DFT results

Task: estimate the HSE result for a Cr atom occupying a Ti lattice site (CrTi) in rutile titanium dioxide in P4_2/mnm, #136 (μ_tot(q = +2) = 0 μB, μ_tot(q = +1) = 1 μB) (remark: depends on the cell's size).
Answer: mass-weighted displacement ΔQ between the charge states (+2/+1) 3.47 amu^½ Å and largest displacement of an atom between the charge states (+2/+1) 0.19 Å

Q: What does HSE give for an O–Ti defect pair (O_i–Ti_In) in c-indium(III) oxide (charge +2, spin 1/2, on the In site with 6 O at a mean 2.19 Å, about C1 symmetry, nucleus: O with 1 O at 1.31 Å, 1 Ti at 2.09 Å and 1 In at 2.29 Å, 1.31 Å from the atom with the most spin)?
A: The isotropic ¹⁷O hyperfine coupling a is -37.7 MHz, the axial ¹⁷O hyperfine coupling b (A∥ = a + 2b) is -74.2 MHz, the quadrupole coupling eQVzz/h of ¹⁷O is -13.7 MHz, the field-gradient asymmetry η is 0.67, the net spin on the atom (in its Voronoi cell) is 0.416 electrons and the net s spin on the atom (in its PAW sphere) is 0.007 electrons.